Crystal & Space group & System & Method & Remark & Calculated E$_{g}$ [eV] & experiment \\
\hline
zincblende SiGe & - & - & DD-r2SCANH & - & 1.11 & Si0.5Ge0.5 (alloy, amorphous): optical gap 1.45 eV (film, hydrogenated a-Si,Ge:H, about 50 at.% Ge, glow discharge, Tauc plot) \\
wurtzite gallium(III) nitride & P6$_{3}$mc & (10-10)-plane biaxial strain: +1% & PBE0 & - & 3.74 & unstrained GaN (P63mc): band gap 3.39 eV (bulk) \\
ZrMo2O8 & Pmn21 & +2% uniaxial strain along [001], other dimensions held & HSE & - & 4.71 & - \\
SnSiO4 & P2/c & - & r²SCAN & - & 3.45 & - \\
antifluorite dilithium polonide & - & - & HSE & - & 2.70 & - \\
CsRbCa2P2 & P4mm & - & r²SCAN & - & 1.99 & - \\
Ta$_{2}$Nb$_{2}$GeSi & P4mm & - & HISS+SOC & - & 0.00 & - \\
TaRh2Zn & Pmmm & - & optB86b-vdW & - & 0.00 & - \\
thortveitite-type Sc2Ge2O7 & C2/m & -3% biaxial strain in the (100) plane & HSE & - & 6.28 & - \\
Pb$_{2}$Si$_{3}$Ge$_{5}$ & R3m & lattice fixed to that of Sn$_{2}$Si$_{3}$Ge$_{5}$ & HSE & - & 0.00 & - \\
AuScS$_{2}$ & R-3m & - & r²SCAN & - & 1.43 & - \\
Cs$_{2}$MgIBr$_{3}$ & Immm & - & GW (G₀W₀@HSE06) & - & 5.86 & - \\
Na$_{2}$TaSBr$_{5}$ & I4mm & - & HSE & - & 2.61 & - \\
AlGa$_{7}$N$_{8}$ & P3m1 & - & GW (G₀W₀@HSE06) & - & 3.97 & - \\
YMnPb & P6$_{3}$/mmc & - & HSE & - & 0.00 & - \\
BaCN2 & R-3m & +0.5% biaxial strain in the (0001) plane & HSE & - & 4.00 & - \\
Ga6P3As2Sb & P3m1 & - & SCAN0 & - & 1.13 & - \\
Rb$_{2}$AuH$_{5}$ & I4mm & lattice fixed to that of Cs$_{2}$AuH$_{5}$ & HISS & - & 2.94 & - \\
TiVSi & P4/nmm & uniaxial strain ε = -1% along [100] & r2SCAN+rVV10 & - & 0.00 & - \\
ScZrRuCo & F-43m & - & DFT-LDA & - & 0.00 & - \\
In$_{3}$PAsSb & Cm & - & r²SCAN & doubtful: the gap is so narrow that the bands may be crossed or inverted & 0.10 & - \\
L10 iron platinum & P4/mmm & +3% strain along the [100] axis, no transverse cell relaxation & HSE & - & 0.00 & - \\
AlB2N3 & Imm2 & -1.5% uniaxial strain along [010], other dimensions held & HSE & - & 4.54 & - \\
Mg$_{2}$Hg$_{3}$Te$_{5}$ & I-4m2 & - & GW (G₀W₀@r2SCAN) & - & 1.13 & - \\